Computed values

| compound | symmetry | case | method | remark | result |
|---|---|---|---|---|---|
| RbSrInP2 | P-4m2 | - | DFT-PBEsol | - | energy of formation -0.43 eV per atom |
| GaAl₂BAs₄ | Pm | - | DFT-PBE | - | hole mass (harmonic mean over directions) 0.195 m_e |
| Ga₄N₂PAs | P3m1 | uniaxially strained by +2.25% along [0001] | MACE-MPA-0 (machine-learned potential) | - | energy relative to the unstrained cell 3.255 meV/atom; uniaxial stress, positive in tension 2.749 GPa |
| BaPCl | Cc | -1% biaxial strain parallel to (001) | DFT (r2SCAN) | - | calculated band gap 1.02 eV |
| AlIn3O6 | R-3 | - | DFT (LDA) | - | volume 11.4 Å³ per atom |
| ordered GaP₀.₇₅Sb₀.₂₅ | Amm2 | - | B3PW91 | - | calculated band gap 1.14 eV |
| RuNiSi₄ | R-3m | - | DFT-PBE | - | energy of formation -0.28 eV per atom |
| W2S3Se | - | sheet, -1% uniaxial strain in its plane, at right angles to a shortest lattice vector | GFN1-xTB (tight binding) | - | energy relative to the unstrained cell 1.071 meV/atom; uniaxial stress, positive in tension -1.155 N/m |
| Ga₄Br₇ | R-3m | -0.75% biaxial strain parallel to (0001) | PET-MAD-S 1.6 (machine-learned potential) | - | volume 31.8 Å³ per atom |
| LiNbO₂S | Cc | +2.25% biaxial strain parallel to (001) | DFT (r2SCAN) | - | calculated smallest direct gap 1.000 eV |
| Mn₂PdZn | P4/mmm | +2.4% biaxial strain parallel to (001) | DFT-PBE | not the ground state | lattice constant a 3.196 Å; lattice constant c 5.837 Å; density 7.843 g/cm³; mean distance to the nearest neighbour 2.684 Å; shortest distance from Pd to its first shell of neighbours 2.704 Å; longest distance from Pd to its first shell of neighbours 3.196 Å |
| Ba2OTe | P3m1 | at 4.5 GPa | DFT-PBE | without LO-TO splitting | top optical phonon 344 cm⁻¹ |